compound	symmetry	functional	result	lab value
Li2CaHgCl6	R3	r²SCAN shifted to the HSE06 gap	refractive index at 589 nm (E ⊥ c) 1.85; refractive index along the c axis at 589 nm 1.83	-
MgTiO(BO3)	Pmc21	r²SCAN+U shifted to the HSE06 gap	index of refraction along a at a wavelength of 589 nm 1.85; refractive index at 589 nm for light polarized along b 1.90; refractive index along the c axis at 589 nm 1.84	-
PbInBr2Cl	Cmcm	r²SCAN+rVV10 shifted to the HSE06 gap	index of refraction along a at a wavelength of 589 nm 2.52; refractive index at 589 nm for light polarized along b 2.42; refractive index along the c axis at 589 nm 2.34	-
NaLaBe2H8	P-3	r²SCAN shifted to the HSE06 gap	refractive index at 589 nm (E ⊥ c) 1.94; refractive index along the c axis at 589 nm 1.89	-
Ag2BeSnS4	I-4	r²SCAN shifted to the HSE06 gap	refractive index at 589 nm (E ⊥ c) 2.78; refractive index along the c axis at 589 nm 2.84	-
silver metagermanate (Ag2GeO3)	P2_12_12_1	r²SCAN shifted to the HSE06 gap	index of refraction along a at a wavelength of 589 nm 2.27; refractive index at 589 nm for light polarized along b 2.26; refractive index along the c axis at 589 nm 2.29	-
K2ZrW3O12	R-3m	r²SCAN shifted to the HSE06 gap	refractive index at 589 nm (E ⊥ c) 2.17; refractive index along the c axis at 589 nm 2.22	-
rubidium titanyl arsenate (RbTiO(AsO4))	Pna2_1	r²SCAN shifted to the HSE06 gap	index of refraction along a at a wavelength of 589 nm 1.87; refractive index at 589 nm for light polarized along b 1.86; refractive index along the c axis at 589 nm 1.93	refractive index = 1.811 (orthorhombic, single crystal, at 1064 nm, middle principal value), refractive index = 1.8041 (single crystal, at 1064 nm, least principal value, 293 K)